DFT results

| crystal | space group | theory | G [GPa] | modulus of elasticity in tension [GPa] | Poisson ratio | ρ [g/cm³] | B [GPa] | Ranganathan–Ostoja-Starzewski anisotropy index |
|---|---|---|---|---|---|---|---|---|
| Nb-Cu compound Nb3Cu2 | I4/mmm | r2SCAN meta-GGA | 59.7 | 161 | 0.34 | 8.61 | 172 | 0.22 |